Calculated properties

Task: estimate the r²SCAN result for the (001) surface of CaPtGe in P21/c (13.9 Å film).
Answer: average nearest-neighbor distance ⟨d$_{NN}$⟩ 2.586 Å, slab thickness between the outermost nuclei 12.74 Å and minimum interatomic distance 2.377 Å

Task: estimate the HSE result for Ga substituting for Ir in B2 IrAl in Pm-3m (1 in 16).
Answer: electronic DOS in a window of about ±0.4 eV centered on the Fermi energy 0.209 states/eV per atom

Task: estimate the r2SCAN+SOC result for a (11-20)-oriented Hf$_4$InC$_2$Sb surface in P-6m2 (8.3 Å thick) (remark: doubtful: it includes the strain energy of another functional's geometry).
Answer: γ$_{surf}$ 1.99 J/m2

Q: What does HSE give for a (0001)-oriented PtAg surface in P-3m1 (9.5 Å thick) (remark: doubtful: it includes the strain energy of another functional's geometry)?
A: The γ$_{surf}$ is 0.91 J/m2.

Task: estimate the PET-MAD-S 1.6 (machine-learned potential) result for the point defect H$_\text{i}^{0}$ in Ga$_6$NAs$_4$Sb in Cm (36-site supercell, all Δμ = 0 relative to the elemental phases).
Answer: defect formation enthalpy ΔH$_f$ -0.25 eV

Q: What does r²SCAN give for the point defect Nb$_\text{Sc}$ in 3R-ScCuO$_2$ (site fraction 1/7)?
A: The substitution energy is 4.38 eV.

Q: What does GGA-PBEsol give for BaZnAl$_2$ in R-3m?
A: The bulk modulus is 43 GPa.

Task: estimate the r2SCAN+rVV10 result for the point defect Co$_\text{Cr}^{0}$ in CrCo$_4$Ga$_3$ in P4/mmm (32-site supercell, all Δμ = 0 relative to the elemental phases).
Answer: defect formation enthalpy ΔH$_f$ -0.06 eV

Q: What does r2SCAN+SOC give for LaAg2Zn2 in I4/mmm?
A: The electronic DOS in a window of about ±0.2 eV centered on the Fermi energy is 0.703 states/eV per atom.

Task: estimate the HSE result for a (100)-oriented SrPdNiAl$_5$ surface in Imm2 (10.1 Å thick).
Answer: work function 3.95 eV

Q: What does r2SCAN+D4 give for a freestanding sheet of silicon monoselenide (SiSe) in Cmc2$_1$ (3 layers thick)?
A: The m$_e$* is 0.31 mₑ.

Task: estimate the r²SCAN result for a (001)-oriented Nb$_2$VAu$_2$ surface in I4/mmm (22.8 Å thick).
Answer: average nearest-neighbor distance ⟨d$_{NN}$⟩ 2.778 Å, slab thickness between the outermost nuclei 21.44 Å and minimum interatomic distance 2.740 Å